Simulation summary

Compound & Case & Theory & Remark & Electric quadrupole coupling constant C_Q of the O-17 nucleus [MHz] & Quadrupolar asymmetry parameter η$_Q$ \\
\hline
amorphous InGaZnO4 of low density (4.75 g/cm³) & O atom (bonded to 2 In and 2 Zn; 3.95 Å from the defect) at an O vacancy (charge 0; the missing O was bonded to 2 Ga and 1 Zn; nearest metals Ga at 2.1 Å, Ga at 2.4 Å, Zn at 2.6 Å, In at 3.6 Å and In at 3.6 Å) & r²SCAN & such values missed their lab check; a learned potential made the glass & 1.98 & 0.43 \\